Calculated properties

SiGe (F-43m) with In on 6.25% of the Ge sites (1.5×10²¹ cm⁻³), ordered alloy, periodic array of neutral dopants, at the undoped r2SCAN lattice, no spin-orbit coupling by HSE06 on r²SCAN geometries (remark: not checked against measurements) -> doped-to-undoped band velocity ratio at the Fermi surface, corrected for supercell band folding 1, unfolded spectral weight at the Fermi level 72 %, contribution of indium orbitals to the band on the Fermi surface (FS) 10 %, projected weight of the undoped band on the atom to be replaced, at the Fermi surface 3.7 %
P63mc 4H-SiC with 2.78% Sb occupancy of the Si sublattice (1.3×10²¹ cm⁻³), periodic array of neutral dopants, site beside 4 C (quasi-cubic), at the undoped r2SCAN lattice, site symmetry 3m, no spin-orbit coupling by TASK on r²SCAN geometries (remark: not checked against measurements; another form is close in energy, and other methods may prefer it) -> doped-to-undoped band velocity ratio at the Fermi surface, corrected for supercell band folding 1.01, unfolded spectral weight at the Fermi level 96 %, contribution of antimony orbitals to the band on the Fermi surface (FS) 8.0 %, projected weight of the undoped band on the atom to be replaced, at the Fermi surface 1.8 %
GaN in the P63mc structure containing 9.2×10²⁰ beryllium impurities per cubic centimeter on 2.08% of the gallium lattice positions, periodic array of neutral dopants, at the undoped r2SCAN lattice, no spin-orbit coupling by LAK on r²SCAN geometries (remark: not checked against measurements) -> doped-to-undoped band velocity ratio at the Fermi surface, corrected for supercell band folding 0.98, unfolded spectral weight at the Fermi level 94 %, contribution of beryllium orbitals to the band on the Fermi surface (FS) 0.5 %, projected weight of the undoped band on the atom to be replaced, at the Fermi surface 0.5 %
GaAs:Al (F-43m, [Al] = 1.4×10²¹ cm⁻³, 6.25% of the Ga sublattice), periodic array of neutral dopants, at the undoped r2SCAN lattice, no spin-orbit coupling by HSE06 on r²SCAN geometries (remark: not checked against measurements) -> ratio of doped to pristine conduction band velocity where EF would lie with one electron per dopant, corrected for the array's zone folding 0.99, spectral weight of the unfolded conduction band at the level corresponding to one electron per dopant 98 %, proportion of conduction-band wavefunction weight on Al sites at EF assuming one electron per dopant 2.0 %, fraction of the conduction band on the replaced host atom prior to doping, at the filling level for one electron per dopant 3.9 %